{"compound": "monoclinic Nb-Be compound Nb2Be17", "space_group": "C2/m, no. 12", "method": "DFT-r2SCAN", "enthalpy of formation [eV/atom]": -0.17}
{"compound": "rhombohedral bismuth tungsten oxide (Bi6WO12)", "space_group": "R-3, no. 148", "method": "r2SCAN+rVV10", "enthalpy of formation [eV/atom]": -1.59}
{"compound": "rhombohedral magnesium niobium oxide (MgNbO3)", "space_group": "R3c, no. 161", "method": "DFT-r2SCAN", "enthalpy of formation [eV/atom]": -2.79}
{"compound": "tetragonal calcium magnesium tungsten oxide (CaMgW2O8)", "space_group": "P-4n2, no. 118", "method": "PBE0", "enthalpy of formation [eV/atom]": -2.49}